[r²SCAN with HSE06 band edges] Cd1 Cs1 O9 P3 (space group Pnma), Cdᵢ, optimal growth conditions for forming the defect (remark: further charges may be stable): formation energy with Fermi level at valence band top (charge +2) = -4.17 eV, formation energy with Fermi level at valence band top (charge +1) = -1.36 eV, formation energy with Fermi level at valence band top (charge 0) = 2.04 eV